Compound; Symmetry; Case; Method; Lowest Γ-point phonon frequency excluding acoustic modes (imaginary reported as negative) [cm^-1]
La2FeScO6; P4/mmm; -; MACE-MPA-0 (machine-learned potential); -131.4
Al3P2As; P3m1; +1.5% uniaxial strain along [0001], other dimensions held; DFT (PBEsol); 76.13
tetradymite-type Sb2SeTe2; -; biaxial ε∥ = +0.75%, (0001) plane; PBE+D3(BJ); 49.33
TiGa8; I4/mmm, tetragonal; -; PET-OMAD-S (machine-learned potential); -40.97
Sn5Si7; P3m1, trigonal; -; SevenNet-l3i5 (machine-learned potential); 31.88
GaB3N2P2; Cm; -; GFN1-xTB (tight binding); 146.7
In2Ga2N3As; Cm, monoclinic; -; PET-OMAD-S (machine-learned potential); 60.02
Ba3Cu2As4; C2/m; -; PET-OMat-S (machine-learned potential); 61.89
In3GaN4; Pm; +1.2% shear strain between [010] and [100]; GFN1-xTB (tight binding); 67.38
löllingite-type RuAs2; -; P = 4 GPa; MACE-MPA-0 (machine-learned potential); 117.5
AlBN2; P3m1, trigonal; -; DFT (PBE); 304.7
cubic CaMoO3; -; P = 12 GPa; DFT (PBEsol); 73.64
theta-Al2O3; -; under +3.38% shear between [001] and [010]; DFT (PBE); 184.6
ordered K0.5Li0.5NbO3; R3, rhombohedral; -; MACE-MPA-0+D3(BJ) (machine-learned potential); 74.51
Ge3S2Se; P2/m, monoclinic; -; PET-OMat-S (machine-learned potential); -134.4
Ta6BSi2; P-62m; -; PET-OMat-S (machine-learned potential); 69.55